According to r2SCAN, monoclinic Ba6Pd3Ag in P2_1/m has a Drude plasma frequency of 1.48 eV, a r.m.s. Fermi speed of 2.18 ×10⁵ m/s, an interconnect figure of merit ρλ of 53.9 ×10⁻¹⁶ Ω m², a smallest principal plasma frequency of 1.17 eV, an ω_p,max of 1.74 eV and a resistivity–mean free path product along the best axis of 42.3 ×10⁻¹⁶ Ω m². According to r2SCAN, Mg4Ir3Zn in I4/mmm has a Drude plasma frequency of 5.24 eV, a r.m.s. Fermi speed of 8.00 ×10⁵ m/s, an interconnect figure of merit ρλ of 14.9 ×10⁻¹⁶ Ω m², a smallest principal plasma frequency of 5.03 eV, an ω_p,max of 5.65 eV and a resistivity–mean free path product along the best axis of 13.9 ×10⁻¹⁶ Ω m². At the r2SCAN level, Bi6Ti3RuO18 in P1 shows a Drude plasma frequency of 0.73 eV, a r.m.s. Fermi speed of 1.26 ×10⁵ m/s, an interconnect figure of merit ρλ of 126 ×10⁻¹⁶ Ω m², a smallest principal plasma frequency of 0.06 eV, an ω_p,max of 0.92 eV and a resistivity–mean free path product along the best axis of 75.7 ×10⁻¹⁶ Ω m². At the r2SCAN level, Zr8Sn in I4/mmm shows a Drude plasma frequency of 3.04 eV, a r.m.s. Fermi speed of 2.88 ×10⁵ m/s, an interconnect figure of merit ρλ of 16.8 ×10⁻¹⁶ Ω m², a smallest principal plasma frequency of 2.88 eV, an ω_p,max of 3.11 eV and a resistivity–mean free path product along the best axis of 16.4 ×10⁻¹⁶ Ω m². At the r²SCAN+rVV10 level, TbPo in Fm-3m shows a Drude plasma frequency of 5.56 eV, a r.m.s. Fermi speed of 7.57 ×10⁵ m/s and an interconnect figure of merit ρλ of 12.7 ×10⁻¹⁶ Ω m². At the r2SCAN level, hexagonal TiAuSn in P6_3mc shows a Drude plasma frequency of 1.12 eV, a r.m.s. Fermi speed of 1.98 ×10⁵ m/s, an interconnect figure of merit ρλ of 85.3 ×10⁻¹⁶ Ω m², a smallest principal plasma frequency of 1.05 eV, an ω_p,max of 1.25 eV and a resistivity–mean free path product along the best axis of 77.9 ×10⁻¹⁶ Ω m². According to r2SCAN, tetragonal LaPt2GaGe in P4/nmm has a Drude plasma frequency of 4.53 eV, a r.m.s. Fermi speed of 5.40 ×10⁵ m/s, an interconnect figure of merit ρλ of 13.4 ×10⁻¹⁶ Ω m², a smallest principal plasma frequency of 2.89 eV, an ω_p,max of 5.15 eV and a resistivity–mean free path product along the best axis of 10.3 ×10⁻¹⁶ Ω m². According to r2SCAN, ZrTaC2 in P4/mmm has a Drude plasma frequency of 6.42 eV, a r.m.s. Fermi speed of 8.38 ×10⁵ m/s, an interconnect figure of merit ρλ of 10.2 ×10⁻¹⁶ Ω m², a smallest principal plasma frequency of 6.29 eV, an ω_p,max of 6.67 eV and a resistivity–mean free path product along the best axis of 9.48 ×10⁻¹⁶ Ω m². At the r²SCAN+rVV10 level, trigonal TaW2Se2S4 in P3m1 shows a Drude plasma frequency of 1.38 eV, a r.m.s. Fermi speed of 3.36 ×10⁵ m/s, an interconnect figure of merit ρλ of 88.4 ×10⁻¹⁶ Ω m², a smallest principal plasma frequency of 0.12 eV, an ω_p,max of 1.69 eV and a resistivity–mean free path product along the best axis of 59.2 ×10⁻¹⁶ Ω m². At the r2SCAN level, monoclinic Ba2Ag5Zn4 in C2/m shows a Drude plasma frequency of 3.22 eV, a r.m.s. Fermi speed of 4.79 ×10⁵ m/s, an interconnect figure of merit ρλ of 24.2 ×10⁻¹⁶ Ω m², a smallest principal plasma frequency of 2.63 eV, an ω_p,max of 3.88 eV and a resistivity–mean free path product along the best axis of 17.3 ×10⁻¹⁶ Ω m². According to r2SCAN, Y2NiPtAl4 in Amm2 has a Drude plasma frequency of 3.90 eV, a r.m.s. Fermi speed of 5.53 ×10⁵ m/s, an interconnect figure of merit ρλ of 19.0 ×10⁻¹⁶ Ω m², a smallest principal plasma frequency of 2.86 eV, an ω_p,max of 4.92 eV and a resistivity–mean free path product along the best axis of 12.3 ×10⁻¹⁶ Ω m². According to r2SCAN, orthorhombic CaAgIn2 in Cmcm has a Drude plasma frequency of 4.42 eV, a r.m.s. Fermi speed of 8.33 ×10⁵ m/s, an interconnect figure of merit ρλ of 21.8 ×10⁻¹⁶ Ω m², a smallest principal plasma frequency of 3.77 eV, an ω_p,max of 4.90 eV and a resistivity–mean free path product along the best axis of 17.4 ×10⁻¹⁶ Ω m². At the r2SCAN level, rhombohedral Zr2IrAl3 in R-3m shows a Drude plasma frequency of 3.94 eV, a r.m.s. Fermi speed of 4.55 ×10⁵ m/s, an interconnect figure of merit ρλ of 15.4 ×10⁻¹⁶ Ω m², a smallest principal plasma frequency of 3.64 eV, an ω_p,max of 4.47 eV and a resistivity–mean free path product along the best axis of 12.5 ×10⁻¹⁶ Ω m². At the r2SCAN level, trigonal NiPt7Cu4 in P-3m1 shows a Drude plasma frequency of 6.63 eV, a r.m.s. Fermi speed of 6.36 ×10⁵ m/s, an interconnect figure of merit ρλ of 7.97 ×10⁻¹⁶ Ω m², a smallest principal plasma frequency of 3.79 eV, an ω_p,max of 7.67 eV and a resistivity–mean free path product along the best axis of 6.03 ×10⁻¹⁶ Ω m². At the r2SCAN level, tetragonal Ru2ZrIn in P4/mmm shows a Drude plasma frequency of 4.63 eV, a r.m.s. Fermi speed of 5.02 ×10⁵ m/s, an interconnect figure of merit ρλ of 12.2 ×10⁻¹⁶ Ω m², a smallest principal plasma frequency of 4.13 eV, an ω_p,max of 5.50 eV and a resistivity–mean free path product along the best axis of 9.37 ×10⁻¹⁶ Ω m². According to r2SCAN, orthorhombic CeNiSn2 in Cmcm has a Drude plasma frequency of 3.37 eV, a r.m.s. Fermi speed of 4.24 ×10⁵ m/s, an interconnect figure of merit ρλ of 19.7 ×10⁻¹⁶ Ω m², a smallest principal plasma frequency of 3.07 eV, an ω_p,max of 3.62 eV and a resistivity–mean free path product along the best axis of 17.3 ×10⁻¹⁶ Ω m². According to r2SCAN, tetragonal La2In8Al in P4/mmm has a Drude plasma frequency of 4.94 eV, a r.m.s. Fermi speed of 7.55 ×10⁵ m/s, an interconnect figure of merit ρλ of 16.7 ×10⁻¹⁶ Ω m², a smallest principal plasma frequency of 4.83 eV, an ω_p,max of 4.99 eV and a resistivity–mean free path product along the best axis of 16.6 ×10⁻¹⁶ Ω m². According to r²SCAN+rVV10, monoclinic Tl3Mn2PuSe6 in C2/m has a Drude plasma frequency of 1.16 eV, a r.m.s. Fermi speed of 2.08 ×10⁵ m/s, an interconnect figure of merit ρλ of 82.8 ×10⁻¹⁶ Ω m², a smallest principal plasma frequency of 0.99 eV, an ω_p,max of 1.30 eV and a resistivity–mean free path product along the best axis of 71.0 ×10⁻¹⁶ Ω m². At the r2SCAN level, monoclinic Pd4Au3Sn2 in C2/m shows a Drude plasma frequency of 5.96 eV, a r.m.s. Fermi speed of 8.86 ×10⁵ m/s, an interconnect figure of merit ρλ of 12.9 ×10⁻¹⁶ Ω m², a smallest principal plasma frequency of 4.62 eV, an ω_p,max of 7.10 eV and a resistivity–mean free path product along the best axis of 9.50 ×10⁻¹⁶ Ω m². According to r2SCAN, tetragonal YRu4B4 in I4_1/acd has a Drude plasma frequency of 2.20 eV, a r.m.s. Fermi speed of 1.62 ×10⁵ m/s, an interconnect figure of merit ρλ of 17.8 ×10⁻¹⁶ Ω m², a smallest principal plasma frequency of 1.82 eV, an ω_p,max of 2.36 eV and a resistivity–mean free path product along the best axis of 15.6 ×10⁻¹⁶ Ω m². At the r2SCAN level, monoclinic Zr2CoNi in P2_1/m shows a Drude plasma frequency of 3.09 eV, a r.m.s. Fermi speed of 2.65 ×10⁵ m/s, an interconnect figure of merit ρλ of 15.1 ×10⁻¹⁶ Ω m², a smallest principal plasma frequency of 2.81 eV, an ω_p,max of 3.44 eV and a resistivity–mean free path product along the best axis of 13.2 ×10⁻¹⁶ Ω m². At the r2SCAN level, monoclinic FeZr4S8 in C2/m shows a Drude plasma frequency of 1.81 eV, a r.m.s. Fermi speed of 2.68 ×10⁵ m/s, an interconnect figure of merit ρλ of 44.4 ×10⁻¹⁶ Ω m², a smallest principal plasma frequency of 1.17 eV, an ω_p,max of 2.24 eV and a resistivity–mean free path product along the best axis of 29.9 ×10⁻¹⁶ Ω m². According to r2SCAN, monoclinic Ti8GaSi2 in C2/m has a Drude plasma frequency of 1.60 eV, a r.m.s. Fermi speed of 1.69 ×10⁵ m/s, an interconnect figure of merit ρλ of 35.1 ×10⁻¹⁶ Ω m², a smallest principal plasma frequency of 1.20 eV, an ω_p,max of 1.85 eV and a resistivity–mean free path product along the best axis of 27.7 ×10⁻¹⁶ Ω m². At the r2SCAN level, V2W in Fd-3m shows a Drude plasma frequency of 4.53 eV, a r.m.s. Fermi speed of 4.78 ×10⁵ m/s and an interconnect figure of merit ρλ of 12.2 ×10⁻¹⁶ Ω m².